Relaxed structures from a DFT study of interstitial H in amorphous In-Mg-Zn oxide (In:Mg:Zn = 3:1:2)

They can include metastable forms and reference structures, such as a clean host or a free molecule. Learned potentials proposed many of the starting structures, and made any amorphous part.

A periodic cell (HIn36Mg12O90Zn24, charge -1), relaxed in r2SCAN:
163
Lattice="12.7287 0 0 0 12.7287 0 0 0 12.7287" pbc="T T T"
O 11.288 2.644 0.245
O 1.105 10.552 0.324
O 7.149 10.957 0.401
O 3 6.327 0.531
In 5.253 7.222 0.669
In 1.962 8.383 0.737
O 10.527 9.284 0.697
O 10.087 6.565 0.788
Zn 8.49 9.509 0.766
Zn 11.986 5.779 0.922
O 4.159 9.088 0.941
In 2.398 12.209 0.866
Mg 9.412 12.394 0.964
O 11.447 12.402 0.998
O 7.866 3.857 1.127
O 0.847 4.05 1.144
In 8.09 5.939 1.122
O 0.047 7.551 1.124
Zn 11.974 10.478 1.071
O 7.29 7.968 1.349
Zn 2.046 2.353 1.537
O 5.24 1.667 1.641
O 9.056 1.372 1.835
In 4.972 3.871 1.77
Zn 11.964 3.152 2.01
Mg 2.184 5.279 2.078
Mg 11.037 7.983 2.208
O 8.944 10.999 2.219
O 1.431 0.655 2.28
O 5.281 5.894 2.252
Zn 7.04 11.382 2.328
In 7.315 2.287 2.598
O 3.075 3.566 2.601
O 11.309 4.894 2.623
O 2.279 8.702 2.792
O 3.467 11.676 2.796
In 4.066 9.669 2.985
In 12.364 12.681 2.964
Zn 4.835 0.425 3.109
O 11.904 10.641 3.1
O 7.904 5.966 3.276
O 6.107 9.91 3.255
O 6.822 0.284 3.419
In 7.469 8.088 3.435
Mg 9.984 1.672 3.544
O 11.89 1.972 3.499
Zn 9.551 4.974 3.464
O 5.888 3.392 3.624
O 9.53 8.392 3.577
O 1.515 5.967 3.758
O 8.876 3.183 3.925
In 9.951 10.514 3.945
O 11.952 7.506 4.043
Mg 5.989 5.371 4.14
Zn 12.278 5.525 4.158
Zn 3.749 2.843 4.376
In 1.182 8.078 4.368
O 9.985 0.027 4.65
In 2.419 11.866 4.703
O 3.868 0.846 4.781
O 6.107 7.808 4.99
O 0.475 12.662 4.972
O 4.173 4.709 5.103
O 8.079 10.463 5.07
Mg 0.305 1.948 5.183
O 3.862 10.072 5.187
In 7.882 12.723 5.257
O 10.138 5.367 5.383
In 10.382 7.566 5.423
O 1.139 9.99 5.369
In 5.966 10.037 5.443
O 1.992 2.861 5.472
In 2.166 5.005 5.514
In 8.502 3.887 5.875
O 10.724 9.778 5.87
Zn 12.268 11.027 5.85
O 6.851 5.071 6.007
O 0.076 5.159 6.012
O 6.15 12.074 6.123
O 8.434 1.835 6.334
O 1.956 7.42 6.353
O 11.749 2.385 6.608
In 10.324 0.883 6.709
Zn 5.17 4.226 6.703
O 8.697 7.711 6.732
In 4.484 0.352 6.78
Zn 11.289 4.279 6.934
In 6.609 7.174 6.914
In 2.486 9.592 6.944
O 2.655 11.871 6.927
In 8.817 9.902 6.988
Zn 0.312 6.631 7.244
O 8.872 12.022 7.291
O 4.566 2.417 7.422
Mg 2.576 2.723 7.365
O 6.607 9.403 7.431
O 11.273 7.346 7.455
O 11.814 12.13 7.521
O 5.032 5.998 7.633
O 2.465 4.655 7.685
O 9.319 4.386 7.851
In 3.14 6.645 8.164
O 3.74 8.695 8.348
In 1.074 12.266 8.311
Zn 7.137 12.368 8.273
In 9.299 6.477 8.367
O 1.406 1.623 8.456
O 0.857 10.014 8.501
O 5.161 12.098 8.522
Zn 5.261 10.098 8.636
In 11.788 8.953 8.667
Mg 12.181 2.197 8.764
O 9.91 9.796 8.838
O 10.303 1.403 8.869
O 11.988 4.167 8.91
O 1.144 6.672 9.037
Zn 1.098 4.658 9.104
O 7.316 6.861 9.066
O 7.234 1.339 9.166
Mg 5.494 2.232 9.215
In 8.601 2.85 9.188
In 10.245 12.01 9.199
Mg 5.788 5.654 9.405
O 6.448 3.893 9.668
O 8.226 11.624 9.876
O 4.036 6.329 10.161
O 10.225 6.661 10.155
O 1.983 12.093 10.226
Zn 4.024 12.175 10.218
O 4.098 1.457 10.339
Zn 8.561 9.914 10.347
Zn 10.863 4.862 10.407
O 4.495 10.282 10.399
Mg 2.082 1.555 10.546
Mg 3.869 8.392 10.473
O 11.823 11.671 10.576
O 0.031 1.832 10.729
O 1.948 3.844 10.691
O 12.141 8.707 10.723
O 9.402 3.693 10.913
Zn 0.653 7.132 10.868
In 0.901 10.363 10.876
Zn 7.212 7.389 10.976
Zn 7.513 0.359 11.059
H 6.013 12.433 11.202
O 2.057 8.492 11.33
In 3.322 5.06 11.621
O 5.561 8.246 11.581
O 8.582 8.608 11.584
Zn 6.644 3.947 11.66
O 12.358 5.566 11.658
O 9.421 0.54 11.876
In 11.55 0.621 11.867
In 0.241 3.528 11.924
In 10.556 7.838 11.874
O 6.985 2.044 12.016
O 6.781 5.863 12.148
In 4.841 1.396 12.325
In 5.382 10.336 12.302
O 4.702 3.743 12.42
O 2.437 1.472 12.595
O 4.174 12.046 12.602
In 9.094 2.554 12.686

A periodic cell (HIn36Mg12O90Zn24, charge -1), relaxed in HSE06:
163
Lattice="12.7287 0 0 0 12.7287 0 0 0 12.7287" pbc="T T T"
O 11.309 2.649 0.234
O 1.104 10.553 0.319
O 7.102 10.913 0.41
O 2.986 6.31 0.52
In 5.253 7.198 0.693
In 1.962 8.368 0.743
O 10.525 9.285 0.687
O 10.094 6.584 0.772
Zn 8.478 9.512 0.755
Zn 11.985 5.787 0.911
In 2.399 12.2 0.862
O 4.153 9.054 0.965
Mg 9.468 12.431 1.001
O 11.485 12.415 0.988
O 0.85 4.034 1.144
In 8.113 5.945 1.125
O 0.053 7.553 1.135
Zn 11.969 10.483 1.076
O 8.03 3.878 1.203
O 7.287 7.953 1.357
Zn 2.045 2.338 1.511
O 5.231 1.65 1.619
In 4.949 3.836 1.766
O 9.094 1.387 1.866
Zn 11.949 3.158 2.01
Mg 2.186 5.264 2.076
O 5.257 5.859 2.245
Mg 11.028 7.982 2.199
O 8.948 11.012 2.199
O 1.444 0.64 2.269
Zn 7.043 11.378 2.329
In 7.355 2.299 2.586
O 3.065 3.545 2.596
O 11.304 4.901 2.621
O 2.282 8.693 2.796
O 3.469 11.671 2.806
In 4.057 9.673 2.991
In 12.386 12.69 2.954
Zn 4.85 0.434 3.124
O 11.872 10.68 3.106
O 7.901 5.971 3.271
O 6.096 9.902 3.254
O 6.839 0.3 3.408
In 7.467 8.076 3.431
O 11.894 1.958 3.495
Zn 9.54 4.948 3.474
Mg 9.992 1.669 3.582
O 5.918 3.383 3.576
O 9.52 8.398 3.581
O 1.521 5.96 3.758
In 9.928 10.522 3.937
O 8.883 3.169 3.976
Mg 6.004 5.326 4.113
Zn 12.278 5.545 4.148
O 11.951 7.522 4.051
Zn 3.681 2.819 4.377
In 1.186 8.072 4.362
O 9.957 0.035 4.687
In 2.433 11.86 4.709
O 3.855 0.844 4.789
O 6.129 7.831 4.992
O 0.496 12.653 4.958
O 4.156 4.662 5.088
O 8.074 10.487 5.067
Mg 0.288 1.927 5.192
O 3.859 10.065 5.187
In 7.859 0.009 5.268
O 10.127 5.379 5.393
In 10.379 7.574 5.424
O 1.14 9.983 5.362
In 5.965 10.04 5.428
O 1.955 2.861 5.484
In 2.157 4.997 5.511
Zn 12.263 11.025 5.828
In 8.495 3.888 5.897
O 10.702 9.787 5.851
O 6.842 5.063 5.998
O 0.077 5.171 6.004
O 6.108 12.075 6.062
O 1.955 7.425 6.345
O 8.414 1.839 6.366
O 11.722 2.375 6.595
In 10.3 0.883 6.718
Zn 5.15 4.235 6.697
O 8.703 7.715 6.745
In 4.485 0.346 6.787
Zn 11.299 4.277 6.921
In 6.617 7.179 6.895
In 2.471 9.59 6.934
O 2.661 11.866 6.93
In 8.812 9.913 6.969
Zn 0.311 6.638 7.239
O 8.846 12.022 7.306
O 4.55 2.4 7.423
Mg 2.565 2.719 7.364
O 6.611 9.405 7.41
O 11.278 7.37 7.451
O 11.815 12.137 7.513
O 5.022 6.031 7.601
O 2.474 4.659 7.669
O 9.303 4.396 7.86
In 3.133 6.657 8.152
O 3.712 8.709 8.347
In 1.074 12.258 8.302
Zn 7.162 12.392 8.338
In 9.284 6.483 8.371
O 1.401 1.609 8.45
O 0.833 10.012 8.484
O 5.193 12.098 8.517
Zn 5.256 10.091 8.613
In 11.775 8.961 8.668
Mg 12.185 2.192 8.763
O 9.908 9.814 8.818
O 10.308 1.395 8.867
O 12.002 4.161 8.892
O 1.151 6.663 9.03
Zn 1.114 4.653 9.107
O 7.304 6.862 9.063
O 7.238 1.377 9.207
Mg 5.48 2.236 9.217
In 8.629 2.848 9.188
In 10.264 12.009 9.189
Mg 5.764 5.67 9.366
O 6.391 3.913 9.653
O 8.271 11.662 9.918
O 4.021 6.326 10.141
O 10.228 6.673 10.139
O 1.982 12.062 10.202
Zn 4.03 12.15 10.222
O 4.102 1.438 10.347
Zn 8.574 9.928 10.334
Zn 10.878 4.872 10.386
O 4.55 10.264 10.402
Mg 3.859 8.389 10.476
Mg 2.088 1.533 10.551
O 11.819 11.679 10.578
O 0.038 1.836 10.732
O 1.957 3.855 10.701
O 12.129 8.71 10.715
O 9.427 3.688 10.893
Zn 0.648 7.139 10.854
In 0.889 10.363 10.882
Zn 7.194 7.371 10.991
Zn 7.549 0.407 11.096
O 2.048 8.503 11.338
H 6.016 12.528 11.291
Zn 6.618 3.959 11.622
In 3.34 5.06 11.614
O 5.528 8.2 11.607
O 8.57 8.611 11.562
O 12.365 5.551 11.65
O 9.443 0.57 11.92
In 11.557 0.631 11.862
In 0.259 3.526 11.926
In 10.536 7.85 11.862
O 7.027 2.109 12.067
O 6.807 5.845 12.176
In 4.881 1.35 12.314
In 5.349 10.29 12.331
O 4.695 3.743 12.424
O 2.431 1.438 12.583
O 4.15 12.005 12.586
In 9.129 2.586 12.693

A periodic cell (HIn36Mg12O90Zn24, charge -1), relaxed in r2SCAN:
163
Lattice="12.7287 0 0 0 12.7287 0 0 0 12.7287" pbc="T T T"
In 9.248 2.618 0.016
O 11.373 2.681 0.298
O 1.129 10.56 0.33
O 7.058 11.056 0.365
O 2.968 6.325 0.515
In 5.233 7.19 0.629
Zn 8.427 9.589 0.639
O 10.064 6.597 0.691
In 1.932 8.371 0.731
O 10.487 9.332 0.661
Zn 11.942 5.833 0.878
O 4.128 9.065 0.933
In 2.451 12.191 0.859
O 7.791 3.816 0.95
In 8.09 5.937 0.998
Mg 9.455 12.428 0.989
O 11.478 12.407 1.031
O 0.013 7.589 1.128
Zn 11.977 10.473 1.061
O 0.895 4.045 1.159
O 7.265 7.992 1.244
Zn 2.027 2.338 1.569
O 5.195 1.671 1.692
In 4.95 3.864 1.809
O 9.077 1.402 1.857
Zn 12.03 3.183 2.075
Mg 2.195 5.287 2.096
O 5.218 5.895 2.22
Mg 11.008 8.034 2.182
O 8.892 11.009 2.184
O 1.447 0.622 2.273
Zn 7 11.407 2.319
In 7.316 2.282 2.584
O 3.056 3.552 2.633
O 11.32 4.931 2.581
O 2.242 8.697 2.78
O 3.498 11.669 2.767
In 4.041 9.641 2.966
In 12.381 12.659 2.98
O 7.928 5.939 3.113
O 11.858 10.627 3.093
Zn 4.85 0.422 3.16
O 6.095 9.881 3.239
In 7.461 8.055 3.32
Zn 9.561 4.998 3.417
O 6.834 0.294 3.45
O 11.891 1.954 3.519
O 9.497 8.412 3.546
Mg 9.978 1.654 3.59
O 5.956 3.447 3.603
O 1.493 5.972 3.769
O 8.904 3.206 3.883
In 9.889 10.536 3.934
O 11.918 7.526 4.038
Mg 5.971 5.441 4.102
Zn 12.243 5.557 4.159
Zn 3.668 2.805 4.395
In 1.153 8.085 4.367
In 2.429 11.839 4.705
O 9.937 12.724 4.67
O 3.845 0.834 4.806
O 6.084 7.514 4.762
O 0.484 12.642 4.979
O 4.139 4.658 5.086
O 3.796 10.041 5.122
O 8.026 10.414 5.133
Mg 0.277 1.923 5.215
O 10.097 5.414 5.342
In 7.828 12.697 5.346
In 10.329 7.601 5.405
O 1.104 9.972 5.393
In 5.918 9.955 5.394
O 1.947 2.85 5.495
In 2.136 4.997 5.519
In 8.525 3.883 5.833
O 10.696 9.791 5.841
Zn 12.245 11.024 5.86
O 6.84 5.009 5.977
O 0.036 5.161 6.012
O 6.048 11.967 6.053
O 8.428 1.849 6.314
O 1.948 7.409 6.36
O 11.715 2.377 6.621
Zn 5.157 4.154 6.661
O 8.607 7.756 6.716
In 4.489 0.316 6.817
In 10.299 0.864 6.758
In 6.559 7.042 6.764
H 5.784 8.9 6.903
In 2.476 9.573 6.949
O 2.661 11.837 6.934
Zn 11.28 4.275 6.964
In 8.859 9.947 7.034
Zn 0.282 6.636 7.238
O 8.876 12.068 7.33
O 4.562 2.388 7.437
Mg 2.573 2.714 7.374
O 11.231 7.361 7.434
O 11.822 12.126 7.539
O 5.012 5.913 7.617
O 2.435 4.645 7.682
O 9.319 4.394 7.83
In 3.141 6.627 8.155
In 9.25 6.501 8.338
In 1.074 12.254 8.305
O 3.733 8.696 8.376
O 7.176 10.007 8.419
O 1.401 1.614 8.457
O 0.877 10.004 8.514
Zn 7.191 12.171 8.485
O 5.146 12.108 8.575
In 11.808 8.944 8.662
Zn 5.262 10.066 8.663
Mg 12.179 2.197 8.784
O 10.316 1.405 8.907
O 11.979 4.168 8.926
O 9.997 9.865 8.857
O 1.128 6.681 9.026
O 7.268 6.839 9.012
Zn 1.087 4.666 9.111
O 7.26 1.284 9.163
Mg 5.518 2.166 9.229
In 8.601 2.843 9.166
In 10.284 12.002 9.301
Mg 5.796 5.595 9.398
O 6.479 3.834 9.708
Zn 8.254 9.817 10.009
O 4.037 6.31 10.14
O 10.188 6.674 10.127
O 8.381 11.713 10.178
O 1.953 12.106 10.234
Zn 3.95 12.154 10.212
O 4.097 1.426 10.345
Zn 10.843 4.884 10.406
O 4.452 10.287 10.435
Mg 2.079 1.56 10.524
Mg 3.839 8.383 10.459
O 11.885 11.69 10.641
O 0.056 1.869 10.744
O 1.976 3.843 10.68
O 12.137 8.703 10.721
O 9.384 3.696 10.919
Zn 0.629 7.13 10.866
Zn 7.185 7.399 10.928
In 0.902 10.355 10.881
Zn 7.731 0.488 11.083
O 2.04 8.482 11.328
O 8.505 8.707 11.486
In 3.337 5.064 11.618
O 12.361 5.56 11.646
O 5.518 8.226 11.557
Zn 6.677 3.852 11.706
In 10.455 7.945 11.794
In 11.659 0.634 11.923
In 0.285 3.56 11.941
O 9.552 0.672 11.959
O 6.818 1.833 12.009
O 6.743 5.851 12.077
In 5.336 10.271 12.325
In 4.718 1.465 12.373
O 4.703 3.745 12.445
O 4.229 12.08 12.514
O 2.434 1.47 12.605

A periodic cell (HIn36Mg12O90Zn24, charge -1), relaxed in HSE06:
163
Lattice="12.7287 0 0 0 12.7287 0 0 0 12.7287" pbc="T T T"
In 9.28 2.635 0.014
O 11.38 2.691 0.292
O 1.126 10.564 0.327
O 7.019 11.007 0.384
O 2.946 6.315 0.51
Zn 8.415 9.582 0.632
O 10.057 6.598 0.665
In 5.239 7.186 0.65
In 1.932 8.358 0.743
O 10.48 9.323 0.654
O 7.829 3.81 0.93
Zn 11.935 5.851 0.869
In 2.452 12.18 0.862
In 8.097 5.931 0.986
O 4.124 9.049 0.96
O 11.493 12.418 1.017
Mg 9.482 12.457 1.017
O 0.014 7.598 1.144
Zn 11.964 10.478 1.063
O 0.902 4.022 1.163
O 7.261 7.98 1.257
Zn 2.029 2.327 1.555
O 5.189 1.67 1.689
In 4.936 3.851 1.818
O 9.095 1.424 1.869
Zn 12.02 3.192 2.075
Mg 2.197 5.272 2.101
O 5.195 5.88 2.213
Mg 11 8.04 2.183
O 8.899 11.026 2.176
O 1.447 0.61 2.254
Zn 7.004 11.387 2.329
In 7.335 2.29 2.571
O 3.052 3.535 2.636
O 11.327 4.943 2.58
O 2.25 8.687 2.792
O 3.494 11.665 2.777
In 4.035 9.646 2.979
In 12.393 12.666 2.968
O 7.944 5.931 3.081
O 11.832 10.659 3.092
Zn 4.855 0.432 3.169
In 7.458 8.027 3.323
O 6.087 9.864 3.267
O 6.843 0.299 3.443
Zn 9.569 4.996 3.428
O 11.895 1.944 3.513
Mg 9.984 1.659 3.608
O 5.995 3.459 3.565
O 9.485 8.417 3.557
O 1.501 5.964 3.778
O 8.916 3.208 3.898
In 9.873 10.543 3.93
Mg 5.982 5.422 4.085
O 11.922 7.545 4.051
Zn 12.246 5.578 4.16
Zn 3.605 2.783 4.404
In 1.162 8.078 4.37
O 9.931 0.004 4.681
O 6.099 7.439 4.739
In 2.44 11.836 4.717
O 3.837 0.827 4.82
O 0.503 12.632 4.958
O 4.12 4.611 5.087
O 3.801 10.062 5.129
O 8.024 10.449 5.138
Mg 0.264 1.901 5.219
O 10.09 5.433 5.345
In 7.833 12.722 5.34
In 10.333 7.614 5.412
O 1.111 9.961 5.396
In 5.921 10.015 5.398
O 1.914 2.845 5.516
In 2.128 4.985 5.524
In 8.534 3.885 5.836
O 10.677 9.801 5.826
Zn 12.246 11.02 5.845
O 6.842 4.981 5.983
O 0.038 5.173 6.015
O 6.053 12.012 6.052
O 8.439 1.855 6.309
O 1.955 7.417 6.36
O 11.703 2.37 6.61
Zn 5.147 4.149 6.659
In 6.568 7.023 6.729
O 8.608 7.758 6.723
In 4.484 0.321 6.835
In 10.294 0.868 6.762
H 5.818 8.908 6.844
O 2.66 11.838 6.943
Zn 11.298 4.269 6.971
In 2.469 9.574 6.953
In 8.854 9.959 7.027
Zn 0.29 6.646 7.242
O 8.885 12.074 7.329
Mg 2.562 2.713 7.386
O 11.244 7.386 7.432
O 4.548 2.376 7.453
O 11.836 12.134 7.529
O 5.012 5.93 7.596
O 2.44 4.651 7.675
O 9.318 4.402 7.831
In 3.147 6.632 8.148
In 9.236 6.505 8.34
In 1.074 12.251 8.306
O 3.734 8.7 8.363
O 7.182 10.013 8.411
O 1.396 1.606 8.467
O 0.863 10 8.51
Zn 7.2 12.183 8.485
O 5.15 12.108 8.577
In 11.802 8.951 8.669
Zn 5.269 10.071 8.676
Mg 12.182 2.192 8.794
O 10.006 9.882 8.835
O 10.322 1.403 8.904
O 11.997 4.16 8.923
O 1.145 6.676 9.027
O 7.263 6.834 9.008
Zn 1.106 4.665 9.124
O 7.27 1.306 9.157
In 8.605 2.854 9.162
Mg 5.517 2.164 9.25
In 10.295 12.005 9.28
Mg 5.791 5.594 9.37
O 6.468 3.842 9.707
Zn 8.274 9.842 10.001
O 4.035 6.302 10.127
O 10.195 6.681 10.108
O 8.405 11.735 10.17
O 1.943 12.085 10.224
Zn 3.944 12.142 10.216
O 4.092 1.413 10.351
Zn 10.851 4.89 10.392
O 4.459 10.275 10.446
Mg 2.079 1.547 10.532
Mg 3.828 8.378 10.463
O 11.877 11.698 10.634
O 1.982 3.856 10.701
O 12.124 8.705 10.72
O 0.061 1.871 10.762
O 9.4 3.682 10.903
Zn 0.624 7.137 10.857
Zn 7.16 7.394 10.933
In 0.891 10.355 10.89
Zn 7.748 0.512 11.075
O 2.031 8.491 11.342
O 8.495 8.702 11.464
In 3.355 5.069 11.62
O 12.366 5.548 11.645
O 5.489 8.207 11.579
Zn 6.66 3.846 11.708
In 10.435 7.948 11.783
In 11.649 0.635 11.911
In 0.298 3.562 11.949
O 9.55 0.689 11.984
O 6.778 1.827 11.988
O 6.746 5.849 12.095
In 5.303 10.251 12.341
In 4.707 1.455 12.377
O 4.691 3.747 12.46
O 4.218 12.066 12.521
O 2.444 1.449 12.601

A periodic cell (HIn36Mg12O90Zn24, charge -1), relaxed in r2SCAN:
163
Lattice="12.7287 0 0 0 12.7287 0 0 0 12.7287" pbc="T T T"
In 9.233 2.598 0.02
O 11.362 2.669 0.31
O 1.135 10.567 0.358
O 7.075 11.048 0.402
O 2.975 6.336 0.54
In 5.23 7.189 0.675
O 10.517 9.321 0.718
Zn 8.449 9.571 0.734
O 10.075 6.591 0.752
In 1.954 8.388 0.78
Zn 11.967 5.834 0.916
In 2.474 12.185 0.891
O 7.801 3.806 0.986
O 4.159 9.074 1.006
Mg 9.443 12.414 1
In 8.092 5.928 1.071
Zn 11.994 10.473 1.106
O 11.472 12.405 1.054
O 0.889 4.057 1.158
O 0.036 7.586 1.175
O 7.261 7.991 1.304
Zn 2.015 2.335 1.576
O 5.192 1.652 1.684
In 4.932 3.817 1.803
O 9.083 1.394 1.863
Zn 12.037 3.185 2.077
Mg 2.198 5.285 2.112
O 5.254 5.822 2.191
Mg 11.008 8.014 2.223
O 8.906 11.008 2.219
O 1.461 0.617 2.298
Zn 7.004 11.373 2.37
In 7.323 2.282 2.596
O 11.337 4.924 2.617
O 3.042 3.542 2.65
O 2.273 8.718 2.831
O 3.522 11.659 2.781
In 12.39 12.67 3.005
In 4.093 9.632 3.061
O 11.878 10.639 3.136
Zn 4.851 0.416 3.165
O 7.952 5.934 3.175
In 7.433 8.06 3.382
O 6.13 9.908 3.383
O 6.831 0.298 3.452
O 11.911 1.969 3.53
Zn 9.582 4.987 3.454
Mg 10.001 1.671 3.584
O 5.927 3.397 3.62
O 9.482 8.412 3.597
O 1.507 5.981 3.786
O 8.899 3.196 3.908
In 9.916 10.533 3.965
Mg 5.95 5.382 4.08
O 11.92 7.528 4.066
Zn 12.27 5.56 4.179
Zn 3.684 2.8 4.415
In 1.157 8.099 4.394
O 5.913 7.383 4.608
O 9.982 0.032 4.694
In 2.439 11.86 4.727
O 3.872 0.829 4.834
O 0.494 12.66 5.007
O 4.14 4.646 5.108
Mg 0.281 1.939 5.237
O 3.813 10.118 5.191
O 8.091 10.507 5.163
In 7.861 12.726 5.302
O 10.114 5.393 5.385
In 10.336 7.586 5.437
O 1.112 9.988 5.423
O 1.954 2.855 5.517
In 2.145 5.002 5.538
In 5.938 9.966 5.612
In 8.513 3.886 5.857
O 10.728 9.781 5.89
Zn 12.26 11.041 5.885
O 6.835 5.02 5.979
O 0.053 5.19 6.04
O 6.15 12.051 6.208
O 8.431 1.848 6.345
O 1.952 7.431 6.387
O 11.718 2.405 6.642
In 6.466 7.109 6.591
Zn 5.159 4.183 6.691
O 8.58 7.758 6.717
In 10.307 0.884 6.765
In 4.489 0.338 6.859
Zn 11.276 4.306 6.967
In 2.489 9.602 6.973
In 8.891 9.947 7.043
O 2.668 11.877 6.987
Zn 0.281 6.671 7.264
Mg 2.566 2.726 7.397
O 8.874 12.051 7.388
O 4.555 2.41 7.471
O 11.216 7.373 7.478
O 5.033 5.968 7.619
O 11.81 12.149 7.56
O 2.45 4.659 7.705
O 9.294 4.432 7.855
In 3.143 6.646 8.166
In 1.064 12.274 8.338
In 9.214 6.525 8.362
O 3.768 8.71 8.378
Zn 7.161 12.397 8.355
O 1.39 1.635 8.484
O 0.874 10.024 8.545
O 7.148 9.543 8.626
O 5.195 12.085 8.624
H 7.128 8.537 8.708
In 11.796 8.973 8.688
Zn 5.223 10.109 8.694
Mg 12.169 2.22 8.797
O 10.295 1.435 8.914
O 11.972 4.192 8.941
O 9.97 9.888 8.898
O 1.136 6.695 9.049
Zn 1.086 4.682 9.12
O 7.266 6.984 9.101
O 7.226 1.402 9.178
In 8.605 2.908 9.192
Mg 5.489 2.281 9.269
In 10.253 12.044 9.305
Mg 5.81 5.698 9.402
O 6.471 3.934 9.736
O 8.233 11.765 10.042
O 4.033 6.336 10.153
O 10.144 6.689 10.165
Zn 8.354 9.913 10.193
O 4.092 1.434 10.343
O 1.943 12.12 10.267
Zn 3.947 12.157 10.265
Zn 10.842 4.917 10.417
Mg 2.069 1.571 10.544
Mg 3.845 8.388 10.493
O 4.438 10.288 10.479
O 11.851 11.694 10.645
O 1.964 3.859 10.698
O 12.135 8.711 10.745
O 0.041 1.873 10.759
Zn 0.646 7.146 10.889
In 0.898 10.363 10.91
O 9.397 3.711 10.951
Zn 7.697 0.515 11.068
Zn 7.225 7.409 11.054
O 2.046 8.494 11.367
In 3.333 5.082 11.629
O 5.521 8.228 11.602
O 8.543 8.718 11.589
Zn 6.67 3.89 11.73
O 12.352 5.587 11.667
O 9.529 0.629 11.945
In 11.653 0.63 11.944
In 0.261 3.575 11.942
In 10.489 7.923 11.854
O 6.821 1.866 12.014
O 6.763 5.859 12.145
In 4.714 1.472 12.371
O 4.691 3.741 12.433
In 5.343 10.269 12.368
O 4.239 12.087 12.516
O 2.435 1.464 12.619

A periodic cell (HIn36Mg12O90Zn24, charge -1), relaxed in HSE06:
163
Lattice="12.7287 0 0 0 12.7287 0 0 0 12.7287" pbc="T T T"
In 9.28 2.63 0.028
O 11.384 2.681 0.307
O 1.132 10.57 0.353
O 7.031 11 0.424
O 2.957 6.328 0.528
O 10.075 6.584 0.722
In 5.231 7.179 0.7
O 10.516 9.307 0.716
Zn 8.44 9.573 0.723
In 1.953 8.377 0.792
Zn 11.97 5.842 0.905
In 2.471 12.174 0.895
O 7.842 3.795 0.972
O 4.152 9.054 1.033
O 11.497 12.419 1.039
Mg 9.484 12.456 1.041
In 8.105 5.919 1.057
Zn 11.981 10.479 1.11
O 0.901 4.043 1.162
O 0.041 7.588 1.188
O 7.261 7.975 1.305
Zn 2.023 2.326 1.558
O 5.17 1.643 1.678
In 4.921 3.788 1.809
O 9.119 1.428 1.889
Zn 12.036 3.194 2.083
Mg 2.216 5.275 2.115
O 5.218 5.792 2.177
Mg 11.002 8.01 2.221
O 8.917 11.027 2.205
O 1.46 0.611 2.275
Zn 7.01 11.357 2.384
In 7.355 2.292 2.592
O 11.344 4.935 2.618
O 3.039 3.523 2.654
O 2.274 8.717 2.84
O 3.516 11.656 2.793
In 12.405 12.682 2.995
O 7.972 5.925 3.139
In 4.087 9.637 3.074
O 11.851 10.679 3.138
Zn 4.858 0.423 3.177
O 6.846 0.31 3.441
In 7.431 8.035 3.37
O 6.123 9.892 3.4
O 11.92 1.961 3.53
Zn 9.594 4.985 3.478
Mg 10.012 1.683 3.623
O 5.966 3.4 3.584
O 9.471 8.413 3.604
O 1.526 5.978 3.791
O 8.911 3.202 3.938
In 9.899 10.538 3.958
Mg 5.958 5.358 4.058
O 11.926 7.546 4.078
Zn 12.289 5.584 4.169
Zn 3.62 2.774 4.426
In 1.167 8.096 4.398
O 5.911 7.325 4.545
O 9.968 0.047 4.718
In 2.454 11.851 4.742
O 3.863 0.822 4.847
O 0.519 12.65 4.988
O 4.125 4.598 5.108
Mg 0.27 1.916 5.25
O 3.802 10.125 5.195
O 8.098 10.541 5.16
In 7.85 0.009 5.303
O 10.106 5.407 5.404
In 10.339 7.597 5.443
O 1.109 9.976 5.431
O 1.923 2.851 5.539
In 2.142 4.992 5.542
In 5.939 9.976 5.617
In 8.498 3.895 5.87
O 10.711 9.79 5.869
Zn 12.255 11.041 5.869
O 6.832 5.031 5.978
O 0.061 5.198 6.03
O 6.126 12.059 6.166
O 8.42 1.854 6.345
O 1.959 7.436 6.384
In 6.431 7.162 6.535
O 11.695 2.399 6.629
Zn 5.156 4.199 6.691
O 8.584 7.762 6.724
In 10.286 0.893 6.769
In 4.494 0.334 6.871
Zn 11.284 4.308 6.954
In 2.476 9.602 6.975
In 8.89 9.953 7.026
O 2.67 11.875 6.999
Zn 0.29 6.673 7.26
Mg 2.565 2.725 7.406
O 8.866 12.05 7.394
O 4.55 2.395 7.481
O 11.235 7.395 7.466
O 11.818 12.164 7.547
O 5.034 6.006 7.595
O 2.46 4.665 7.697
O 9.275 4.439 7.863
In 3.145 6.654 8.162
In 1.061 12.27 8.332
In 9.184 6.529 8.362
O 3.738 8.719 8.384
Zn 7.181 12.404 8.392
O 1.384 1.626 8.484
O 0.847 10.021 8.542
O 7.161 9.543 8.637
O 5.218 12.071 8.614
H 7.141 8.543 8.711
In 11.787 8.962 8.701
Zn 5.231 10.091 8.701
Mg 12.168 2.219 8.796
O 10.296 1.431 8.911
O 11.986 4.188 8.922
O 9.981 9.902 8.871
O 1.146 6.69 9.047
Zn 1.101 4.681 9.127
O 7.269 6.987 9.131
O 7.24 1.422 9.187
In 8.612 2.918 9.196
Mg 5.489 2.275 9.287
In 10.273 12.041 9.277
Mg 5.81 5.707 9.371
O 6.45 3.944 9.731
O 4.031 6.33 10.141
O 10.171 6.709 10.129
O 8.283 11.783 10.063
Zn 8.377 9.924 10.178
O 4.087 1.411 10.34
O 1.935 12.096 10.25
Zn 3.946 12.138 10.262
Zn 10.855 4.929 10.393
Mg 2.066 1.552 10.543
Mg 3.831 8.383 10.503
O 4.457 10.274 10.488
O 11.842 11.705 10.643
O 1.974 3.873 10.711
O 0.043 1.879 10.768
O 12.125 8.714 10.75
O 9.419 3.704 10.939
Zn 0.643 7.152 10.882
In 0.887 10.363 10.915
Zn 7.725 0.54 11.08
Zn 7.199 7.412 11.075
O 2.036 8.505 11.382
In 3.353 5.087 11.626
O 5.488 8.206 11.633
O 8.541 8.72 11.575
Zn 6.648 3.882 11.729
O 12.361 5.57 11.661
In 10.472 7.924 11.844
In 11.648 0.636 11.931
In 0.284 3.574 11.948
O 9.531 0.665 11.986
O 6.77 1.859 11.994
O 6.767 5.85 12.166
In 4.696 1.456 12.37
O 4.673 3.736 12.444
In 5.309 10.247 12.389
O 4.219 12.069 12.519
O 2.436 1.445 12.607
